Computed values

polar orthorhombic Hf₀.₅Zr₀.₅O₂ (space group 29) with a cation-site Te fraction of 6.25% (relaxed lattice parameters and positions (zero stress), one Hf₁₅Zr₁₅Te₂O₆₄ SQS, no configurational averaging) was studied in PBEsol (remark: not checked against measurements), where its bulk modulus K (VRH) equals 207 GPa and its polycrystalline shear modulus in the Hill approximation equals 104 GPa.

HI* → H* + I* on I-precovered Rh(111) (6.0 I atoms/nm²) (supercell area of 1.01 nm²) was studied in optB88-vdW//rev-vdW-DF2 (remark: the same calculation in rev-vdW-DF2 missed its lab check on clean surfaces' barriers; any barrier to entering the layer is left out; the saddle is mainly another motion than the bond's breaking), where its transition-state energy relative to the gas-phase reactant equals -0.37 eV.

The reaction Si-O + HCl → Si-Cl + H-O of one molecule with one Si-O bond in organosilicate glass (SiCOH) with CH3/Si = 2/3 (Si₂₇C₁₈O₄₅H₅₄ model) (at one Si–O–Si linkage of 140°, 1.63 Å breaking bond selected for a low-energy saddle point, target Si bonded to 3 O and 1 C, leaving O to 2 Si) was studied in PBE0-D3(BJ) on r2SCAN+rVV10 geometries (remark: the glass is a bond-switching model), where its calculated Eg(Γ) before the molecule arrives equals 7.88 eV, its calculated Γ-point electronic gap of the cell in the initial state (molecule in place, not yet reacted) equals 7.98 eV, its calculated zone-centre energy gap of the cell at the reaction's saddle point equals 7.41 eV and its calculated product-state energy gap of the cell at the Gamma point equals 7.90 eV.

the gas-phase reaction Ga(OiPr) → Ga + OiPr was studied in a collision-limit estimate on ωB97M(2)//PBE0-D3(BJ) (remark: not checked against measurements), where its upper-limit estimate of log10(k∞ / s⁻¹) at T = 200 °C equals -29.0, its upper-limit estimate of log10(k∞ / s⁻¹) at T = 300 °C equals -21.1 and its upper-limit estimate of log10(k∞ / s⁻¹) at T = 400 °C equals -15.5.

gaseous LaEtCl2⁻ (doublet, anion of: dichloro(ethyl)lanthanum) was studied in ωB97X-D3(BJ), where its Hirshfeld charge on La equals 0.23 e, its net Hirshfeld charge on the Et ligand equals -0.38 e, its partial charge per Cl atom (Hirshfeld) equals -0.42 e, its Hirshfeld ρs(La) equals 0.90, its Hirshfeld ρ_spin(C₂H₅) equals 0.07 and its Hirshfeld ρs per Cl atom equals 0.01.

Within PBEsol on HSE06 geometries, a defect pair of substitutional gold and substitutional nitrogen in Si-I (charge 0, spin 1, about C3v symmetry, nucleus: Si with 3 Si at 2.34 Å and 1 Au at 2.41 Å, 2.41 Å from the atom with the most spin, mean of 3 alike) (remark: the ground state is unsure; the isotropic part lacks core polarization) is found to have a ²⁹Si Fermi contact term of -37.2 MHz and an anisotropic HF interaction constant b for ²⁹Si (defined by A∥ = a + 2b) of -11.9 MHz.

Within r2SCAN, an O atom (bonded to 2 In and 1 Ga; 3.26 Å from the defect) at interstitial H (charge -1; as a hydroxyl; nearest metals In at 2.6 Å, In at 2.7 Å, In at 2.9 Å, Ga at 3.1 Å and In at 3.3 Å) in low-density amorphous InGaZnO₄ (5.53 g/cm³) (remark: such values missed their lab check; a learned potential made the glass; metals trap two of the electrons, and in HSE06 such forms are almost never as stable as charge +1; the sign means little, as η is near 1) is found to have a ¹⁷O quadrupole coupling C_Q (eQV_zz/h) of 4.34 MHz and an EFG asymmetry parameter η of 0.98.

A Ga atom (bonded to 5 O; 3.43 Å from the defect) at interstitial H (charge -1; as H on metal; nearest metals In at 1.9 Å, In at 2.0 Å, Ga at 2.6 Å, In at 2.9 Å and Ga at 3.4 Å) in a-In-Ga-O (cation ratio In:Ga = 1:1) was studied in HSE06 on r2SCAN geometries (remark: such values missed their lab check; a learned potential made the glass; usually not the lowest form at this charge; includes a lasting rearrangement of the glass), where its C_Q(⁷¹Ga) equals -18.7 MHz.

The reaction Ru(EtCp)(NC4H4) → Ru(EtCp)* + NC4H4* (Ru(EtCp)(NC4H4) = (ethylcyclopentadienyl)(pyrrolyl)ruthenium) on bare Mo(110) surface (surface cell area 1.12 nm²) was studied in rev-vdW-DF2//r2SCAN+rVV10 (remark: r2SCAN+rVV10 missed its lab check on barriers; a higher saddle may lie on the way; the adsorbed molecule has a nearly broken bond), where its barrier height measured from the adsorbed state equals 0.25 eV.

Within CCSD(T)//PBE0-D3(BJ), the gas-phase reaction P(SMe)3 → P(SMe)2 + SMe (remark: not checked against measurements) is found to have a BDE_298 of 252.3 kJ/mol.

Within a mean-field microkinetic model on optB88-vdW//rev-vdW-DF2 (worse than guessing on published processes), thermal ALD of Ru on Ru(0001) from RuCp2, then O3 (doses: 10 Pa for 2 s then 100 Pa for 10 s, with 5 s purges) (remark: this model missed its lab check; the model has no sink for the precursor's carbon, so any that stays limits growth; self-limited growth, with solid RuO2 favoured) is found to have a net growth per cycle (GPC) of Ru at 300 °C of 1.9 atoms/nm².

Within r2SCAN ΔSCF on r2SCAN+rVV10 geometries, a C atom (bonded to 2 C and N) of intact adsorbed aniline on clean (110) surface of NiAl (θ = 1.08 nm⁻²) (remark: not checked against measurements) is found to have a core-level C 1s binding-energy shift (relative to C bonded to N and 2 C in gaseous aniline, after adding the adsorbate-free surface's work function) of -0.64 eV, an initial-state part of the C 1s shift (relative to C bonded to N and 2 C in gaseous aniline, after adding the adsorbate-free surface's work function) of 1.62 eV and a final-state (screening) part of the C 1s shift (relative to C bonded to N and 2 C in gaseous aniline, after adding the adsorbate-free surface's work function) of -2.26 eV.

ZrCp(NMe2)3 adsorbed on α-cristobalite SiO2(101) with 4.9 single silanols per nm² (coverage 0.61 per nm², reacted: ZrC11H24N3 (with H from the surface, on O)) was studied in ωB97M-V//r2SCAN+rVV10 (remark: the same calculation in r2SCAN+rVV10 missed its lab check; other products may be lower), where its energy of reactive adsorption from the gas phase, negative for exothermic adsorption equals -2.45 eV.

Bis(2,4-dimethylpentadienyl)ruthenium adsorbed on β-Si3N4(0001) with 6.0 OH and 6.0 NH per nm² (1.50 nm² cell, gas at 10 Pa) was studied in transition-state theory on rev-vdW-DF2//r2SCAN+rVV10 (remark: not checked against measurements; the slab has a lower form), where its base-10 logarithm of the equilibrium fractional coverage of the intact adsorbate at 250 °C, without reactions equals -7.4.

Within PBE0-D3(BJ)//ωB97X-D3(BJ), the gas-phase dissociative ionization e⁻ + nPrCHO → CH2CHO⁺ (rearranged) + C2H5 + 2 e⁻ (parent molecule: butanal) is found to have a thermochemical threshold Eth(0 K) of 12.51 eV.

a T-phase (P42/nmc) HfO₂ (100) film with 8 layers of metal ions and vacuum on both sides (Miller indices referred to a 3.6 × 3.6 × 5.2 Å cell, 2 H₂O adsorbed per 37 Å² surface cell on each side) was studied in r2SCAN+rVV10 (remark: this method missed its lab check; rough, as the bare film leaves this phase), where its ΔE per adsorbed H₂O with respect to the clean film (negative when adsorption is favored) equals -1.563 eV.

Within r2SCAN+rVV10, HfO₂ in the tetragonal P42/nmc phase with 6.25% silicon substitution on the cation sublattice (εxx = εyy = +1% referred to the polar phase's (111) plane, this phase's own lowest-energy orientation, one SQS realization, Hf₃₀Si₂O₆₄) (remark: the tetragonal cell is distorted, and is tetragonal only on average) is found to have a mean Bader charge on Si atoms of 3.31 e, a mean Bader charge on Hf atoms of 2.74 e and a mean Bader charge on O atoms of -1.39 e.

Within ωB97M-V with measured sublimation enthalpies and rev-vdW-DF2's formation energy of the solid, the reaction 3 IrCl(CO)3(g) + 13/6 Si3H8(g) → Ir3Si5(s) + 3/2 SiCl2(g) + 9 CO(g) + 26/3 H2(g) (remark: this method missed its lab check) is found to have a heat of reaction at 298 K (ΔH) of -3.33 eV.

Within ωB97M-V/C-PCM//B3LYP-D4 with no outer waters and a literature proton hydration energy, the aqueous half-reaction [CeCl2(H2O)6]²⁺ + H2O + e⁻ ⇌ [CeCl2(H2O)7]⁺ (remark: the same calculation in ωB97M-V/SMD missed its lab check) is found to have a standard reduction potential E° versus the standard hydrogen electrode of 2.83 V.

the gas-phase reaction InMe2(OiPr) + HF → InMe2F + iPrOH was studied in r2SCAN-D4//PBE0-D3(BJ) (remark: not checked against measurements), where its reaction enthalpy change, ΔH_rxn (298 K) equals -47.1 kJ/mol.

Within transition-state theory on r2SCAN+rVV10, the ligand transfer F* + SiCl4 → Cl* + SiFCl3, which hands Cl to the added Al atom (originally bonded to 5 F; already with 2 Cl in place of as many F) on α-AlF₃(011̄2) with an added AlF₃ monomer (1.92 nm² supercell) (remark: this method missed its lab check on barriers; a higher saddle may lie on the way; the barrier may be largely the molecule's release from another site; the products lie above the transition state) is found to have a log10 of the gas-surface reaction rate per open site in s⁻¹ at 1 Torr and 150 °C, gas phase as the initial state of -0.7, a log10 of the gas-surface reaction rate per open site in s⁻¹ at 1 Torr and 250 °C, gas phase as the initial state of -0.3, a log10 of the gas-surface reaction rate per open site in s⁻¹ at 1 Torr and 350 °C, gas phase as the initial state of 0.0, a log10(k/s⁻¹) from the adsorbed state at 150 °C of 3.5, a log10(k/s⁻¹) from the adsorbed state at 250 °C of 5.2 and a log10(k/s⁻¹) from the adsorbed state at 350 °C of 6.4.

Within PBEsol + Landauer transport, B substituting for Si at the Σ11 (113)[1-10] symmetric tilt grain boundary in fluorite CoSi2 (1.07 solute atoms per nm²) (remark: the same calculation in r2SCAN missed its lab check on pure metals' clean boundaries; may not be converged) is found to have a ΔRA relative to the clean boundary of -0.15 fΩ m², an AR of 1.72 fΩ m², an average probability of electron reflection of 58.2 % and a Landauer conductance per unit cross-sectional area of 0.3386 ×10¹⁵ S/m².

Within r2SCAN, an O atom (bonded to 3 In and 1 Zn; 2.88 Å from the defect) at interstitial H (charge -1; as H on metal; nearest metals In at 1.7 Å, In at 3.1 Å, In at 3.3 Å, Ga at 3.6 Å and Zn at 3.7 Å) in amorphous indium gallium zinc oxide with an atomic ratio of In:Ga:Zn = 3:1:2 (remark: not checked against measurements; a learned potential made the glass; usually not the lowest form at this charge; without the cell's charged background, about 0.2 eV higher per unit of positive charge; with the core hole its sign may differ) is found to have an O 1s XPS binding energy shift (initial-state approximation) referenced to the mean of all O sites in the defect-free film of 0.08 eV and an initial-state ΔBE(O 1s) vs. the same atom without the defect of -0.30 eV.

Within r2SCAN-D4//ωB97X-D3(BJ), the reaction TiF(NH₂)(g) → Ti(NH₂)(g) + F(g) (remark: not checked against measurements) is found to have a D_0 of 6.52 eV.

Within HISS, an O vacancy with added 2 F near the interface of amorphous HfO2 on amorphous InGaZn4O7 (1.8 Å into the amorphous HfO2 from interface 1) (remark: one site in one model; shallow levels aren't counted) is found to have a stable charge state across the a-InGaZn₄O₇ band gap of 0.00 e.

gaseous MoF3(NH2) (name: amidotrifluoromolybdenum) was studied in ωB97X-D3(BJ), where its shortest centre–ligand Mo–F bond distance equals 1.863 angstrom, its longest Mo(center)–F(ligand) distance equals 1.878 angstrom, its interatomic distance d(Mo-N) equals 1.903 angstrom, its θ_min(F–Mo–F) equals 107 degrees, its largest angle subtended at Mo by two F atoms equals 116 degrees and its minimum F-Mo-N angle equals 91 degrees.

the breaking of the In-O bond in a cluster model of In₂O₃, InF₂(H₂O)-OIn(OH)₂(H₂O), on reaction with HCl in the aqueous phase (pathway via initial coordination of the entering group to the metal, an alternative to the lowest one located, 3 additional explicit waters, preassembled etchant at 1 mol/L) was studied in PBE0-D3(BJ)/SMD//B3LYP-D4 (remark: this method missed its lab check; the metal has fewer neighbors than in many solids, so may react far more easily than its film; the metal may hold too few waters; ωB97M-V's barriers on metals are below measured ones; forms with a further bridge, which can be much lower, were left out), where its activation free energy at 25 °C (largest rise from the reactants or any earlier minimum) equals 48.2 kJ/mol.

C15 ScIr₂ (space group Fd3̄m) (crystal structure from r2SCAN) was studied in LAK (remark: the lattice has imaginary phonons at 295 K in one or more functionals), where its ρ₀ × λ, isotropic constant electron mean free path equals 20.0 ×10⁻¹⁶ Ω m².

Al-substituted anatase TiO₂ with 2 Al on the Ti sublattice and 1 vacancy on the O sublattice per 12 f.u. (one quasirandom arrangement, vanishing stress tensor, sp. gr. P1, ideal anatase crystal axes labeled so that a ≤ b) was studied in PBEsol (remark: not checked against measurements; an anion lies between two sites, so this means little; includes local shifts around the defects), where its polar displacement parallel to a averaged over titanium sites equals 0.000 angstrom, its average polar displacement of Ti along b equals 0.007 angstrom, its average polar displacement of Ti along c equals 0.033 angstrom and its ionic polarization P_ion (nominal charges) equals 9.1 μC/cm².

F on O's site next to interstitial H in α-Al2O3 (space group R-3c) (charge +1, spin 1/2, about C1 symmetry, nucleus: O with 4 Al at 1.84 to 1.99 Å and 1 H at 2.04 Å, 2.04 Å from the atom with the most spin) was studied in HSE06 (remark: this charge is never the stable one), where its Np↑ − Np↓ in the atom's PAW sphere equals 0.042 electrons.

Within r2SCAN+rVV10, one Cr atom on free-standing monolayer 1H-MoS2 with one Mo vacancy (where it lands) is found to have a q_Bader(Cr) of 1.21 e, a Hirshfeld spin moment of Cr of 0.75 μB, a net spin magnetization of 0 μB and a shortest Cr-S distance of 2.32 angstrom.

Within r2SCAN+rVV10, rutile TiO2 with 2 Ga for Ti and 1 O vacancy in 8 formula units (lowest arrangement found, (110) film clamped to the lattice of SnO2, space group P1) (remark: not checked against measurements; for one orientation of the dopants) is found to have a Ti effective coordination number of 4.8, a maximum Ti displacement from the ideal position of 0.41 angstrom and a maximum O displacement from the ideal position of 0.40 angstrom.